First-principles data

## Sc2PtSn (Fm-3m, no. 225)
r2SCAN+rVV10 results
bulk modulus: 110 GPa

## BaGeTeO6 (P312)
r²SCAN results
remark: without LO-TO splitting
top optical phonon: 712 cm⁻¹

## Au2CdBi (P4/mmm)
r²SCAN results
energy of formation: -0.01 eV per atom

## CuGeAsSe (Pca2_1, no. 29)
HSE results
theoretical band gap: 0.70 eV

## Ge3Se2S (C2/m)
HSE results
theoretical least direct gap: 0.16 eV
theoretical band gap with spin-orbit coupling: 0.13 eV

## Ti4V3Mn5 (Amm2, no. 38)
r²SCAN results
bulk modulus: 110 GPa

## CaY2O4 (Fd-3m)
r2SCAN+rVV10 results
volume: 15.7 Å³ per atom

## CaNb4O8 (Cm, no. 8)
r2SCAN+rVV10 results
bulk modulus: 183 GPa

## BaSrHfSnO6 (F-43m, no. 216)
HSE results
theoretical band gap: 5.81 eV

## Sc8RuSi7O28 (Cm, no. 8)
r2SCAN0 results
net moment: 0.00 μB per atom

## Sc3GaO6 (R-3), no spin
r²SCAN results
energy of formation: -3.40 eV per atom

## Ta2Nb (01-11) (P-3m1, no. 164)
r²SCAN results
surface energy: 2.47 J/m²

## Ba3SrRu2O9 (C2/c, no. 15)
r2SCAN+rVV10 results
net moment: 0.00 μB per atom

## Zr3Si2 (P4/mbm), species: O2
r²SCAN results
energy given off on taking up O2: 10.51 eV per molecule
mass that the first step takes up as O2: 9.7 %

## monoclinic LiMnO2 (C2/m, no. 12)
r2SCAN+U results
theoretical least direct gap: 2.12 eV

## rocksalt NbC (Fm-3m, no. 225), isolated H impurity
r²SCAN results
heat of solution of H on C's site: 0.06 eV
heat of solution of H on C's site at saturation: 0.38 eV
change of volume by one atom of H on C's site: -0.8 Å³

## Fe11Ir5 (112) (P4/mmm, no. 123)
r²SCAN results
surface energy: 2.70 J/m²

## HfMoN2 (P6_3/mmc, no. 194)
r²SCAN results
density: 11.61 g/cm³
energy above competing phases: 306 meV/atom
cohesive energy: 6.38 eV/atom
states at Fermi level: 0.27 per eV per atom

## Ba2InTaO6 (Fm-3m)
HSE results
least vertical distance from the electrons' band to the next, near its edge, in HSE06, up to 5 eV: 0.00 eV

## SrNdCuS3 (Pnma, no. 62)
r2SCAN+rVV10 results
density: 4.79 g/cm³
energy above competing phases: -16 meV/atom

## CdBe2Se3 (Fdd2, no. 43), Ge atom occupying a Se lattice site
r2SCAN, against HSE06's band edges results
defect's donor level, below the conduction-band bottom: 2.32 eV

## Ag8Cu8Hg8CrGe7S32 (I-4, no. 82)
r²SCAN results
remark: the magnetic order is undecided
largest atomic moment: 2.07 μB
magnetisation: 0.02 T
lead of parallel spins over the best other order: -1 meV per magnetic atom

## Bi2InTe4 (R-3m, no. 166)
r2SCAN+rVV10 results
bulk modulus: 33 GPa

## Ba4Sb3 (I-43d)
HSE results
theoretical band gap: 0.00 eV